First-principles data

fluorite-type CoSi2 (Fm-3m) by SCAN → electronic DOS in a window of about ±0.4 eV centered on the Fermi energy 0.300 states/eV per atom
Fe2CoNiPd4P4 (I-42m), +6.75% shear strain between [100] and [001] by mTASK → electronic DOS in a window of about ±0.4 eV centered on the Fermi energy 0.318 states/eV per atom
monoclinic Ba2NiGe (Cm) by DFT-HSE06 → electronic DOS in a window of about ±0.4 eV centered on the Fermi energy 0.529 states/eV per atom
L12 TiPt3 by DFT-r2SCAN → electronic DOS in a window of about ±0.4 eV centered on the Fermi energy 0.661 states/eV per atom
monoclinic ordered GeS0.5Te1.5 (Cm) by rev-vdW-DF2 → electronic DOS in a window of about ±0.4 eV centered on the Fermi energy 0.394 states/eV per atom, highest Γ-point phonon frequency of the simulation cell 341.8 cm-1
orthorhombic AgInSn (Ima2) by DFT (LDA) → electronic DOS in a window of about ±0.4 eV centered on the Fermi energy 0.407 states/eV per atom
trigonal HfV2Rh9 (P-3m1), +1.6% isotropic strain within the (0001) plane by DFT-PBEsol → electronic DOS in a window of about ±0.4 eV centered on the Fermi energy 0.761 states/eV per atom, energy difference ΔE with respect to the unstrained lattice 12.55 meV atom⁻¹, direction-averaged in-plane stress σip (positive for tension) 8.728 GPa
monoclinic Nb6C2ON3 (Cm), -2.4% isotropic strain within the (001) plane by DFT-PBEsol → electronic DOS in a window of about ±0.4 eV centered on the Fermi energy 0.156 states/eV per atom, energy difference ΔE with respect to the unstrained lattice 24.07 meV atom⁻¹, direction-averaged in-plane stress σip (positive for tension) -14.47 GPa
tetragonal ordered FeAl0.75Ga0.25Ge (I4mm) by SCAN → electronic DOS in a window of about ±0.4 eV centered on the Fermi energy 0.547 states/eV per atom
rhombohedral Ga4B3Sb7 (R3m) by DFT-r2SCAN → electronic DOS in a window of about ±0.4 eV centered on the Fermi energy 0.050 states/eV per atom
Nb10FeCo (I4/mmm) by DFT-r2SCAN → electronic DOS in a window of about ±0.4 eV centered on the Fermi energy 1.017 states/eV per atom, spin polarization around the Fermi energy 10.75 %, highest Γ-point phonon frequency of the simulation cell 237.7 cm-1, highest spin moment of any atom 2.119 μB, Nb5Fe–Nb5Co mixing energy (P4/mmm endmembers as reference) -23.09 meV atom⁻¹
WGe5C6 (C222), at 3 GPa by DFT-r2SCAN → electronic DOS in a window of about ±0.4 eV centered on the Fermi energy 0.306 states/eV per atom
monoclinic TiTe2 (Cm) by DFT (LDA) → electronic DOS in a window of about ±0.4 eV centered on the Fermi energy 0.793 states/eV per atom
Ba2CaSi6 (R-3) by DFT (LDA) → electronic DOS in a window of about ±0.4 eV centered on the Fermi energy 0.281 states/eV per atom, BaSi2–CaSi2 mixing energy (P-3m1 endmembers as reference) 18.85 meV atom⁻¹
HfZr3Se6Te2 (P3m1) by mBEEF → electronic DOS in a window of about ±0.4 eV centered on the Fermi energy 0.188 states/eV per atom
CuRh3Al4 (Im-3m) by r2SCAN-L → electronic DOS in a window of about ±0.4 eV centered on the Fermi energy 0.436 states/eV per atom